DFT results

r2SCAN+rVV10 run on Mg2MnN2 (C2/m, #12), (010) facet finished: surface energy γ = 1.2 J/m2
r2SCAN+rVV10 run on Cs2SrF4 (Cmce, #64), (010) facet finished: ionization potential (IP) = 6.5 eV